DFT results

## LiCdZnTe3 (space group P-3m1), (0001) surface
r2SCAN+rVV10 results
surface energy: 0.3 J/m2